First-principles data

We ran DFT-r2SCAN on F_i at the 90° C-core Shockley partial in the basal plane of silicon carbide (space group P63mc, No. 186) (4H polytype, Burgers vector 1/3⟨1-100⟩, line along ⟨11-20⟩, glide plane (0001), core structure: glide set, with the double-period reconstruction, one defect per 12.3 Å of line) (remark: this method missed its lab check in Si) and found that its Eb to the dislocation (Eb > 0 attractive), EF at midgap, q_core = 0, q_bulk = -1 is 2.00 eV, its defect–dislocation binding energy for q = +1, positive for attraction is 2.91 eV and its defect–dislocation binding energy for q = -1, positive for attraction is 1.74 eV. When single Pb atom on free-standing ML 1H-WSe2 with an in-plane Se divacancy, both vacancies in the top face at adjacent sites (initial adsorption site, atom arriving from below) is calculated with r2SCAN+rVV10, the net atomic charge of Pb from Bader analysis is 0.59 e, the Hirshfeld-partitioned spin magnetization on Pb is 0.74 μ_B, the total magnetic moment is 0.0 μ_B and the distance of closest approach between Pb and Se atoms is 2.83 angstrom. When an O atom (bonded to 4 In; 3.77 Å from the defect) at an O vacancy (charge +2; the missing O was bonded to 3 In and 1 Ga; nearest metals In at 2.1 Å, Ga at 2.2 Å, In at 2.3 Å, In at 2.6 Å and Ga at 3.4 Å) in amorphous In-Ga oxide (In:Ga = 1:1) is calculated with DFT-r2SCAN (remark: not checked against measurements; a learned potential made the glass; without the cell's charged background, about 0.2 eV higher per unit of positive charge; with the core hole its sign may differ), the initial-state contribution to the O 1s binding energy shift from the average over O atoms in the defect-free film is 0.35 eV and the defect-induced initial-state shift in the O 1s binding energy of the same atom is 0.18 eV. When an O monovacancy adjacent to C at the O position in monoclinic gallium(III) oxide (charge -1, spin 1/2, on the O site with 3 Ga at a mean 1.91 Å and the O site with 4 Ga at a mean 2.01 Å, about Cs symmetry, nucleus: O with 3 Ga at 1.83 to 1.93 Å, 1.86 Å from the atom with the most spin, mean of 2 alike) is calculated with r2SCAN on HSE06 geometries (remark: this charge is never the stable one; in a test radical the isotropic part was over 25% off the all-electron value), the ¹⁷O hyperfine coupling (Axx + Ayy + Azz)/3 is -56.4 MHz and the axial component of the ¹⁷O hyperfine tensor, (A∥ − A_iso)/2 is -11.1 MHz. When Ta substituting for Al at the Σ3 (111)[1-10] symmetric tilt grain boundary in CsCl-type IrAl (substituting on the most open Al site, one solute atom per 0.62 nm²) is calculated with DFT-r2SCAN (remark: not checked against measurements), the solute segregation energy, referenced to a substitutional site in bulk IrAl (negative values favour segregation) is -2.34 eV. We ran HSE06+D3(BJ) on an O vacancy near the interface of an amorphous HfO2 layer on a MoS2 monolayer (site in the amorphous HfO2 film, 6.1 Å off interface 2, CN = 3 (Hf)) (remark: one site in one model; not converged with the cell's size; a lower structure may be missing; this method missed its lab check) and found that its effective correlation energy U (negative for negative-U behavior), charge state +1 is -0.56 eV. We ran PBEsol on HSE06 geometries on Ti at the Al position adjacent to Si at the Al position in wurtzite aluminum nitride (charge +1, spin 1/2, about C1 symmetry, nucleus: Al with 4 N at 1.86 to 1.95 Å, 3.15 Å from the atom with the most spin) (remark: the isotropic part lacks core polarization) and found that its ²⁷Al isotropic hyperfine coupling constant is 8.99 MHz and its axial part b of the aluminum-27 hyperfine interaction (A∥ = A_iso + 2b) is 1.00 MHz. When antipolar orthorhombic (Pbca) ZrO2 with uncompensated vacancies on 3.12% of the O sites (clamped to the polar phase's (111) plane at 0% biaxial strain, in its own lowest orientation, Zr32O62 cell) is calculated with HSE06 on r2SCAN+rVV10 geometries (remark: not checked against measurements), the HOMO offset relative to the polar Pca2_1 film, with levels aligned at the anions is 0.14 eV and the conduction band minimum relative to that of the polar Pca21 film (aligned at the anions) is -0.16 eV. When the etch step PF3(g) → F (on 1 Al) + PF2 (on 1 O) (PF3 breaking its P-F bond) on clean amorphous Al2O3 surface (1.11 nm² supercell) is calculated with r2SCAN+rVV10 (remark: one patch of a glass that a learned potential made; charges from the smooth valence density), the Bader charge QB (reacting O, TS) is -1.54 e, the Bader charge QB (reacting Al, TS) is 2.49 e, the Bader charge QB (reacting P, TS) is 2.25 e and the Bader charge QB (reacting F, TS) is -0.80 e. We ran optB88-vdW//rev-vdW-DF2 on the reaction Ni(CH2CHCH2)(Cp)* → Ni(CH2CCH2)(Cp)* + H* on Ni-terminated δ-Ni2Si(100) (axes b < a < c) precovered with 1.9 CH2CHCH2 per nm² (1.05 nm² cell) (remark: the same calculation in rev-vdW-DF2 missed its lab check on clean surfaces' barriers; the layer rearranges into a higher form than its reference, and a lower one may exist; close to its periodic image, so may depend on the cell's size; DFT didn't follow the whole path; it binds differently on the clean surface) and found that its ΔEa,app (covered − clean), with gas-phase reference states is 0.76 eV. We ran LAK on r2SCAN geometries on a Zn atom (bonded to 4 O; 3.36 Å from the defect) at an O vacancy (charge 0; the missing O was bonded to 1 Ga and 2 Zn; nearest metals Zn at 1.3 Å, Ga at 1.6 Å, Zn at 1.7 Å, Zn at 3.4 Å and Ga at 3.5 Å) in amorphous gallium zinc oxide with an atomic Ga:Zn ratio of 1:2 (remark: such values missed their lab check; a learned potential made the glass) and found that its ⁶⁷Zn quadrupole coupling constant (C_Q) is 28.2 MHz. When a shorted capacitor of polar (Pca21) Hf0.5Zr0.5O2 (001) between Mo(110) electrodes (8 cation planes thick, ordered alloy, bcc Mo strained to fit the film, abrupt single-domain model, polarization counted from cubic fluorite, polarized from bottom to top, with one added O atom between cation planes 6 and 7 from the bottom, one per 79 Å², neutral cell, planes counted from the interface that the polarization points away from) is calculated with r2SCAN+rVV10 (remark: not checked against measurements), the change in band position relative to the Fermi level in cation plane 1 on introducing the defect is 0.06 eV, the change in band position relative to the Fermi level in cation plane 2 on introducing the defect is 0.15 eV, the change in band position relative to the Fermi level in cation plane 3 on introducing the defect is 0.23 eV, the change in band position relative to the Fermi level in cation plane 4 on introducing the defect is 0.30 eV, the change in band position relative to the Fermi level in cation plane 5 on introducing the defect is 0.36 eV and the change in band position relative to the Fermi level in cation plane 6 on introducing the defect is 0.41 eV. We ran rev-vdW-DF2//r2SCAN+rVV10 on the vacancy left by removing a top Co atom (originally bonded to 5 F) and 2 F on CoF2(110) facet (surface unit cell of 1.25 nm²) (remark: not checked against measurements; its electronic state is in doubt) and found that its change in energy once the other metal atoms can change sites is -0.46 eV. We ran HSE06 on r2SCAN geometries on an O atom (bonded to 1 In and 3 Zn; 2.84 Å from the defect) at an O vacancy (charge +2; the missing O was bonded to 1 In and 3 Zn; nearest metals Zn at 2.0 Å, Zn at 2.0 Å, In at 2.4 Å, Zn at 2.5 Å and Zn at 2.9 Å) in amorphous InGaZnO_x (In/Ga/Zn molar ratio 1/3/6) (remark: such values missed their lab check; a learned potential made the glass) and found that its ¹⁷O quadrupolar coupling constant C_Q is -3.33 MHz. We ran ωB97X-D3(BJ) on gaseous SnCl3(hfac) (name: trichloro(hexafluoroacetylacetonato)tin) and found that its shortest distance from the central tin atom to a ligand chlorine atom is 2.284 angstrom, its max. central atom-ligand distance d(Sn-Cl) is 2.301 angstrom, its shortest distance from the central tin atom to a ligand oxygen atom is 2.056 angstrom, its max. central atom-ligand distance d(Sn-O) is 2.199 angstrom, its minimum Cl-Sn-Cl angle is 101 degrees and its maximum bond angle θ(Cl-Sn-Cl) is 123 degrees. We ran optB86b-vdW on r2SCAN geometries on Re interstitial migration in rhodium silicide (space group Pnma, No. 62) (lattice parameters b < a < c) (remark: not checked against measurements) and found that its migration energy along [010] is 1.42 eV, its in-plane migration barrier, (001) plane is 2.31 eV, its 3D migration barrier is 2.45 eV, its solution energy at the highest saddle point, relative to bulk Re is 5.28 eV, its relative energy of the true interstitial configuration, referenced to the most stable configuration with the atom on a host site is 0.39 eV and its interstitial migration energy Em along a path that never takes a substitutional site is 1.03 eV. When NH2 adsorbed on fluorinated anatase TiO2(001), with 4.7 terminal F per nm² (coverage 0.78 per nm², intact) is calculated with r2SCAN+rVV10 (remark: the real surface's reconstruction is left out), the Q_Bader(adsorbate), net is 0.09 e, the VL shift upon adsorption is -0.72 eV and the modulus of the adsorbate's Hirshfeld-projected spin magnetic moment is 0.89 μ_B. We ran LC-ωPBE-D3(BJ)/SMD//B3LYP-D4 on the reaction in which H3PO4 cleaves the Ge–N bond of GeF3-NHGe(OH)3, a model fragment of an oxidised germanium nitride surface, in an aqueous medium (associative pathway, 3 additional explicit waters, etchant concentration 1 mol/L) (remark: this method missed its lab check) and found that its Gibbs free energy barrier at 25 °C (largest rise from the reactants or any preceding minimum) is 64.8 kJ mol⁻¹ and its log10 of the Eyring rate constant per bond (s⁻¹) at 25 °C and 1 M etchant is 1.4. When aqueous [Ga(C2H3N3)2(OH)(H2O)3]²⁺ (octahedral, singlet, ligand bound by 2 ring N, protonated at ring N ×2; ligand, in any protonation state: 1,2,4-triazole) is calculated with ωB97M-V/SMD//B3LYP-D4 with no outer waters, the intrinsic atomic orbital (IAO) charge of the Ga atom is 1.28 e, the mean intrinsic atomic orbital charge per 1,2,4-triazole ligand is 0.36 e, the net IAO charge on coordinated hydroxide is -0.55 e, the average IAO charge per water ligand is 0.19 e and the IAO charge on the most positive H is 0.444 e. We ran LAK on r2SCAN geometries on an O atom (bonded to 3 In and 1 Zn at 2.05 to 2.23 Å) (the higher in coupling of 2 such) in amorphous indium zinc oxide with an atomic In:Zn ratio of 5:1 (quenched structure 7, no defects) (remark: such values missed their lab check; a learned potential made the glass) and found that its ¹⁷O quadrupolar coupling constant C_Q is -1.63 MHz. When the etch step (*N)2(*NH)Ge(NH2) + HF(g) + H2O(g) → (*N)2(*NH)GeF + H2O(g) + NH3(g) (HF replacing NH2, with H2O as the proton's relay; Ge in place of the reacting Si atom) on β-Si3N4(0001) with surface group densities of 6.0 nm⁻² for NH2 and 6.0 nm⁻² for NH (1.50 nm² supercell) is calculated with transition-state theory on HSE06-D3(BJ)//r2SCAN+rVV10 (remark: r2SCAN+rVV10 missed its lab check on barriers), the log10 of the rate constant in s⁻¹ for passage from the adsorbed state through the TS at 25 °C is -5.4, the log10 of the rate constant in s⁻¹ for passage from the adsorbed state through the TS at 250 °C is 2.4 and the log10 of the rate constant in s⁻¹ for passage from the adsorbed state through the TS at 600 °C is 6.6. We ran r2SCAN with a full core hole on an O atom (neighbours Zn at 1.95 Å (which has 4 O), In at 2.09 Å (6 O), In at 2.11 Å (6 O)) in amorphous indium zinc oxide with an atomic In:Zn ratio of 2:1 (defect-free, melt-quenched sample 2, broadened by 1 eV, energy scale aligned to the experimental peak of ZnO) (remark: not checked against measurements; a learned potential made the glass) and found that its absolute height of the 1st of 5 peaks in the oxygen K-edge absorption spectrum is 0.85 Mb, its O K-edge XAS intensity at the top of peak 2 of 5 (as a cross section) is 0.66 Mb, its absolute height of the 3rd of 5 oxygen K-edge absorption peaks is 0.69 Mb, its cross section at the 4th of 5 maxima in the O K-edge XANES is 0.57 Mb and its cross section at the 5th of 5 maxima in the O K-edge XANES is 0.44 Mb. When N at the O position adjacent to Ga at the In position in bixbyite indium(III) oxide (charge +3, spin 1, on the In site with 6 O at a mean 2.19 Å, about C1 symmetry, nucleus: In with 5 O at 2.08 to 2.17 Å, 2.9 Å from the atom with the most spin) is calculated with r2SCAN on HSE06 geometries (remark: the ground state is unsure), the quadrupolar coupling constant CQ of ¹¹⁵In is 301 MHz and the Voronoi atomic spin population ρ is 0.009 electrons. We ran r2SCAN-D4//rev-vdW-DF2 on solid Hf(C15H39N4Si3)(Me) (C15H39N4Si3 has SMILES C[Si](C)(C)[N-]CCN(CC[N-][Si](C)(C)C)CC[N-][Si](C)(C)C) (molecular crystal, space group Pbca, 8 formula units per primitive cell, hypothetical packing copied from the Zr analogue) (remark: the same calculation in rev-vdW-DF2 missed its lab check on differences between like compounds) and found that its static sublimation energy without vibrational contributions is 107.3 kJ mol⁻¹, its latent heat of sublimation at 298 K, estimated by subtracting 2RT from the static energy is 102.3 kJ mol⁻¹ and its D4 term of the sublimation energy excluding zero-point and thermal effects is 81.6 kJ mol⁻¹. We ran rev-vdW-DF2 on the band of the rock of CH3 bonded to Si (mixed with the bend of OH bonded to Si; the highest in wavenumber of 3 such; 4 modes per cell) at the reacting site after the step O-H* + SiMe3(NMe2) → O-SiMe3* + HNMe2 on OH-terminated α-cristobalite SiO2(101) with 4.9 single Si-OH groups per nm² (1.6 nm² supercell) (remark: not checked against measurements; the product may have lower forms) and found that its infrared intensity per cell for polarization perpendicular to the surface is 58 km/mol. We ran LAK on r2SCAN geometries on an O atom (bonded to 4 In; 2.96 Å from the defect) at an O vacancy (charge 0; the missing O was bonded to 2 In and 2 Zn; nearest metals In at 1.7 Å, In at 2.0 Å, Zn at 2.1 Å, Zn at 2.5 Å and In at 3.6 Å) in amorphous In-Zn oxide (In:Zn = 1:1) (remark: such values missed their lab check; a learned potential made the glass) and found that its ¹⁷O quadrupolar coupling constant C_Q is 1.33 MHz. We ran PBE0-D3(BJ) on r2SCAN+rVV10 geometries on one Ar atom in amorphous Zr2Al2O7 (at one cell's bottleneck, in a ring of 4 Al, 1 Zr and 5 O atoms, centred 2.17 Å from the nearest atom of the undisturbed glass, closest contact Ar to O 2.39 Å) (remark: not checked against measurements; a learned potential made the glass; bonds of the glass change; a lower path may be missing) and found that its activation energy of permeability (peak of the lowest-barrier path across the glass, gas-phase reference) is 5.09 eV and its energy barrier for diffusion along the easiest path through the glass (highest point minus lowest-energy site) is 4.02 eV. When Ir on a lattice site in diamond (carbon) (charge 0, spin 1/2, about C3v symmetry, nucleus: C with 3 C at 1.49 to 1.52 Å and 1 Ir at 1.84 Å, 1.84 Å from the atom with the most spin, mean of 3 alike) is calculated with r2SCAN on HSE06 geometries (remark: in a test radical the isotropic part was over 25% off the all-electron value), the A_iso(¹³C) is 0.64 MHz and the axial component b of the carbon-13 hyperfine tensor (A∥ = a + 2b) is 3.32 MHz. We ran DD-r2SCAN on Zn interstitial migration in cubic boron nitride (path: the lowest for long-range travel, charge 0) (remark: not checked against measurements) and found that its ΔP_min, lowest principal value of the transition-state elastic dipole tensor less the orientational average of the ground-state one (P > 0 for expansion) is -25.6 eV, its middle eigenvalue of ΔP = P_saddle − ⟨P_ground state⟩, with ⟨ ⟩ the average over orientations (positive for lattice expansion) is -5.3 eV and its largest eigenvalue of ΔPij = Pij(saddle) − ⟨Pij(ground state)⟩ averaged over orientations (positive for lattice expansion) is 17.2 eV. When an H atom (neighbours In at 2.02 Å (which has 4 O), In at 2.04 Å (4 O), In at 2.33 Å (5 O); nearest O at 2.53 and 2.58 Å) at an O vacancy holding one H (charge +1; as H on metal; the missing O was bonded to 4 In; nearest metals In at 2.1 Å, In at 2.3 Å, In at 2.3 Å, In at 2.5 Å and In at 3.1 Å) in amorphous InGaZnO_x (In/Ga/Zn molar ratio 3/1/1) is calculated with DFT-r2SCAN (remark: such values missed their lab check, which had only other elements; a learned potential made the glass), the ²H C_Q is -0.023 MHz and the asymmetry parameter of the nuclear quadrupole interaction is 0.82. When Ti at the Zr position adjacent to Hf at the Zr position in monoclinic zirconium dioxide (charge -2, spin 1, about C1 symmetry, nucleus: Ti with 7 O at 2.15 to 2.34 Å, part of the defect and with the most spin) is calculated with DFT-HSE06 (remark: not checked against measurements), the ⁴⁷Ti quadrupolar coupling constant is -19.7 MHz and the nuclear quadrupole coupling asymmetry η is 0.87. We ran DFT-HSE06 on H-containing N_Si complex near the SiO2/Si(001) interface (model no. 3) (distance from interface 1 into the amorphous SiO2: 0.8 Å) (remark: one site in one model; the passivant doesn't stay bonded at the defect; its rebonding leaves an atom further out short of a bond; its depth differs with its charge) and found that its net magnetic moment (spin only) in charge state -2 is 0.00 μ_B.